Crystal & System & Method & Remark & Binding energy (positive if bound) relative to 3 separate atoms of interstitial H 7.0 Å into the 4H-SiC (Fermi level at the CBM of 4H-SiC) [eV] \\
\hline
Si vacancy with added 3 H near the interface of SiO2 on the polar faces of 4H-SiC & 0.7 Å into the 4H-SiC from interface 1, the Si face, (0001), of 4H-SiC against SiO2 & r²SCAN & one site in one model; not checked against measurements & 7.50 \\